{"compound": "AlH(N(CH3)2)/CoAl(110) (Al/Co termination)", "method": "rev-vdW-DF2", "smallest bond length between Al of the adsorbate and Co of the surface [Å]": 2.32, "shortest Al_ads–Al_surf distance [Å]": 2.78, "smallest bond length between H of the adsorbate and Co of the surface [Å]": 1.54, "Al–N bond length in the adsorbate [Å]": 1.78, "C–N bond length in the adsorbate [Å]": 1.45, "Al–H bond length in the adsorbate [Å]": 1.96}
{"compound": "Al(NMe2)3 adsorbed on bare Co(0001)", "system": "coverage 0.68 per nm², intact", "method": "vdW-DF2", "shortest Al_ads–Co_surf bond distance [Å]": 2.67}